Simulation summary

HSE06 gives the (010) surface of GeSi2N4 (space group P21/m) (7.4 Å film) a calculated smallest direct gap of 2.298 eV.

PBE predicts that CSTl2V (space group P-6m2) has a density of states within about 0.2 eV of the Fermi level of 0.562 states/eV per atom, a spin polarisation near the Fermi level of 67.25 % and a largest spin moment on one atom of 0.896 μB.

PBEsol predicts that a neutral Zr vacancy in O4TiZr (space group I41/a) (24-atom supercell) has a net spin moment of the cell of 4 μB and a largest spin moment on one atom of 0.468 μB.

PBEsol predicts that the (11-20) surface of C2SiW (space group P3m1) (film thickness 4.6 Å) has a surface energy of 2.2 J/m².

PBEsol gives the (11-20) surface of HfZr (space group P-6m2) (film thickness 9.6 Å) a work function of 3.2 eV.

PBE predicts that the (100) surface of MoSi4W (space group C2/m) (film thickness 8.1 Å) has a work function of 4.5 eV.

r²SCAN+D3(BJ) gives the (11-20) surface of RbSrCO3F (space group P-6m2) (7.9 Å film) an electron affinity of 1.3 eV.

GFN1-xTB (tight binding) gives zinc-blende GeSi a volume of 23 Å³ per atom.